DFT (r2SCAN) predicts that an O vacancy with added H near the interface of amorphous SiO2 on amorphous InGaZnO4 (model 2) (0.4 Å into the amorphous SiO2 from interface 1) (remark: one site in one model; includes a wider rearrangement of the stack; not checked against measurements) has a binding energy (positive if bound) relative to interstitial H 5.0 Å into the amorphous SiO2 (Fermi level at the CBM of amorphous InGaZnO4) of 0.88 eV.